We ran dielectric-dependent range-separated hybrid r2SCAN on CH3 on N's site in free-standing monolayer h-BN (remark: the same atoms are lower as another defect; such values missed their lab check) and found that its transition level (2+/0) above Ev is 0.42 eV, its ε(+2/0) − E_vac is -7.43 eV, its transition level (0/2−) above Ev is 7.15 eV and its ε(0/-2) − E_vac is -0.70 eV.
When W-site Os in free-standing 2H-WS2 single layer is calculated with DFT-HSE06 (remark: a charge is only barely stable; such values missed their lab check), the double donor level (2+/+) above Ev is 0.08 eV, the double donor level (2+/+) below Ec is 2.29 eV and the ε(+2/+1) − E_vac is -6.04 eV.